With transition-state theory on rev-vdW-DF2//r2SCAN+rVV10, we obtain for the reaction hexyne → C6H10* (in which its C bonds to the surface's O; hexyne = 3-hexyne) on non-crystalline RuO2 skin on Ru(0001) carrying 3.8 OH groups per nm² (native oxide of ruthenium, modelled) (A = 1.57 nm², P = 10 Pa) (remark: this method missed its lab check on sticking probabilities; its electronic state is in doubt; one patch of a glass that a learned potential made; with estimated vibrations) a base-10 logarithm of the unimolecular rate constant from the adsorbed state in s⁻¹ at 250 °C of 6.2.
Calculations on the reaction HfCl4 → HfCl3* + Cl* at a full inhibitor layer of 1,3-dimethylimidazol-2-ylidene (bound by IMe + H* → C5H9N2*; 0.8 per nm²) on amorphous HfO2 film surface with an areal OH density of 6.7/nm² (1.19 nm² surface unit cell) with ωB97M-V//r2SCAN+rVV10 (remark: not checked against measurements; in the adsorbed product the ligand only bridges to the surface; one patch of a glass that a learned potential made) yield a ΔE_rxn (separated reactants → adsorbed products) of -3.17 eV.
Calculations on the reaction TiI4 → TiI3* + I* at a full inhibitor layer of aniline (bound by aniline → C6H6N* + ½ H2; 1.9 per nm²) on bare (0001) face of ruthenium (1.57 nm² surface unit cell) with rev-vdW-DF2//r2SCAN+rVV10 (remark: not checked against measurements; other bonds change too; the inhibitors move aside, over an unknown barrier) yield a ΔE_rxn (separated reactants → adsorbed products) of -4.23 eV.
Calculations on HfI4 adsorbed on wurtzite CoO(0001) with 5.7 bridging OH per nm² (a model of cobalt's native oxide) (1.40 nm² cell) with r2SCAN+rVV10 (remark: includes a rearrangement of the surface) yield a shortest distance from the molecule's Hf to the surface's O of 1.88 angstrom, a shortest distance from the molecule's I to the surface's Co of 2.63 angstrom, a maximum relative elongation of the molecule's Hf–I bonds on adsorption of 14 % and a q_Bader of the adsorbed molecule of -0.08 e.
With transition-state theory on r2SCAN+rVV10, we obtain for the reaction [C4H9S]* + MoOF4 → F* + [C4H9S]MoOF3* at a full inhibitor layer of butanethiol (bound by BuSH → C4H9S* + ½ H2; 6.1 per nm²) on bare (110) face of tungsten (A = 1.48 nm², P = 10 Pa) (remark: not checked against measurements; from a constrained structure, not a true saddle; the adsorbed precursor is ionized, so this holds only at about one per cell; the top may be a constrained point on the way into the layer; with estimated vibrations) a log10 of the attempt frequency for reaction from the adsorbed state in s⁻¹ at 400 °C of 11.0 and a base-10 logarithm of the unimolecular rate constant from the adsorbed state in s⁻¹ at 400 °C of -3.1.
With transition-state theory on optB88-vdW//r2SCAN+rVV10, we obtain for dicarbonyl(cyclopentadienyl)(ethyl)ruthenium adsorbed on a full inhibitor layer of aniline (bound by aniline → C6H6N* + ½ H2; 5.4 per nm²), less one molecule per cell, on bare (111) face of copper (A = 1.48 nm², P = 10 Pa) (remark: not checked against measurements; with estimated vibrations) a log10 of the equilibrium fractional coverage of the molecular (non-dissociated) precursor state at 250 °C, ignoring its reactions of -7.6.
Calculations on the reaction O-H* + Ru(EtCp)2 → O-Ru(EtCp)* + EtCpH (Ru(EtCp)2 = bis(ethylcyclopentadienyl)ruthenium) at a full inhibitor layer of bis(dimethylamino)dimethylsilane (bound by SiMe2(NMe2)2 + H* → SiC4H12N* + C2H7N; 2.0 per nm²) on amorphous MoO3 with 4.1 OH per nm² (a model of molybdenum's native oxide) (1.46 nm² cell) with HSE06-D3(BJ)//r2SCAN+rVV10 (remark: not checked against measurements; a structure isn't fully relaxed; one patch of a glass that a learned potential made) yield an overall reaction energy, separated reactants to separated products of 1.07 eV.
Calculations on the reaction Mo(NMe2)3* + H2 → MoH(NMe2)2* + HNMe2 on methylated amorphous SiO2 (a model of SiOCH), with 2.8 Si-CH3 and 1.4 OH per nm², carrying the product of O-H* + Mo(NMe2)4 → O-Mo(NMe2)3* + HNMe2 (A = 1.45 nm², P = 10 Pa) with transition-state theory on r2SCAN+rVV10 (remark: not checked against measurements; a bond of the adsorbed molecule is much longer than in the gas; one patch of a glass that a learned potential made; the reference surface isn't in its lowest form; the reference surface relaxed to a lower form; the slab may have a lower form) yield an Arrhenius activation energy of the reaction from the adsorbed state at 250 °C of 1.15 eV, a log10 of the attempt frequency for reaction from the adsorbed state in s⁻¹ at 250 °C of 12.9 and a base-10 logarithm of the unimolecular rate constant from the adsorbed state in s⁻¹ at 250 °C of 1.8.
Calculations on the reaction Ta(NMe2)5 → Ta(NMe2)4* + NMe2* (Ta(NMe2)5 = pentakis(dimethylamido)tantalum) at a full inhibitor layer of aniline (bound by aniline → C6H6N* + ½ H2; 3.9 per nm²), less one molecule per cell, on uncovered cubic TaN(100) in a distorted form (A = 1.54 nm², P = 10 Pa) with transition-state theory on r2SCAN+rVV10 (remark: not checked against measurements; from a constrained structure, not a true saddle; its electronic state is in doubt; the ideal slab's distortion is peculiar to this cell; with estimated vibrations) yield an Arrhenius activation energy of the reaction from the adsorbed state at 250 °C of 2.24 eV, a log10 of the attempt frequency for reaction from the adsorbed state in s⁻¹ at 250 °C of 10.2, a base-10 logarithm of the unimolecular rate constant from the adsorbed state in s⁻¹ at 250 °C of -11.3 and a decadic logarithm of the reaction probability per incident molecule at 250 °C of -21.5.
With transition-state theory on rev-vdW-DF2//r2SCAN+rVV10, we obtain for the reaction C5H9O2* + H2 → tBuCOOH + H* at a full inhibitor layer of pivalic acid (bound by tBuCOOH → C5H9O2* + ½ H2; 3.9 per nm²) on bare TiN(100) (1.78 nm² cell, gas at 10 Pa) (remark: r2SCAN+rVV10 missed its lab check on layers' densities and losses; a higher saddle may lie on the way; the loss may only thin the layer; the reference surface relaxed to a lower form) a log10(r_net / s⁻¹) per site at 150 °C, competing reactions neglected of -18.9, a log10(r_net / s⁻¹) per site at 250 °C, competing reactions neglected of -14.8, a log10(r_net / s⁻¹) per site at 350 °C, competing reactions neglected of -12.0 and a log10(r_net / s⁻¹) per site at 450 °C, competing reactions neglected of -9.9.
Calculations on Mo(CO)6 adsorbed on rutile SnO2(110) terminated by 4.7 terminal and 4.7 bridging OH groups per nm² (A = 1.29 nm², P = 10 Pa) with transition-state theory on HSE06-D3(BJ)//r2SCAN+rVV10 (remark: not checked against measurements; sensitive to the slab's thickness) yield a log10 of the equilibrium fractional coverage of the molecular (non-dissociated) precursor state at 250 °C, ignoring its reactions of -8.6.
With transition-state theory on optB88-vdW//r2SCAN+rVV10, we obtain for the reaction C5H9O* + H2 → C5H10O + H* at a full inhibitor layer of pivalic acid (bound by tBuCOOH → C5H9O* + O* + ½ H2; 2.6 per nm²) on bare (110) face of molybdenum (A = 1.54 nm², P = 10 Pa) (remark: r2SCAN+rVV10 missed its lab check on layers' densities and losses) an EA (Arrhenius) for volatile product desorption at 250 °C of 2.19 eV and a log10[k_des(product) (s⁻¹)] at 250 °C of -2.0.
Calculations on the reaction [C5H7O2]* + Mo(NMe2)4 → NMe2* + [C5H7O2]Mo(NMe2)3* (Mo(NMe2)4 = tetrakis(dimethylamido)molybdenum) at a full inhibitor layer of acetylacetone (enol) (bound by Hacac + OH* → C5H7O2* + H2O; 3.6 per nm²) on amorphous Al2O3 film surface with an areal OH density of 7.2/nm² (1.11 nm² surface unit cell) with r2SCAN+rVV10 (remark: not checked against measurements; from a constrained structure, not a true saddle; one patch of a glass that a learned potential made; the slab has a lower form; the top may be a constrained point on the way into the layer) yield an ETS relative to the separated reactants of 1.96 eV.
With transition-state theory on optB88-vdW//r2SCAN+rVV10, we obtain for the reaction MoO2Cl2 → MoO2Cl* + Cl* on hydroxylated hexagonal La2O3(0001), with 10.0 OH per nm² (1.20 nm² cell, gas at 10 Pa) (remark: r2SCAN+rVV10 missed its lab check on sticking probabilities; a higher saddle may lie on the way; an unconfirmed saddle; includes a surface proton's move; other bonds change too; the product can fall back, so it assumes a further step that takes 1 s; the product is barely a minimum; the slab has a lower form; the surface has many forms, and lower ones may exist; with estimated vibrations) a log10(r_net / s⁻¹) per site at 150 °C, competing reactions neglected of -0.2, a log10(r_net / s⁻¹) per site at 250 °C, competing reactions neglected of -0.1, a log10(r_net / s⁻¹) per site at 350 °C, competing reactions neglected of 0.0 and a log10(r_net / s⁻¹) per site at 450 °C, competing reactions neglected of 0.0.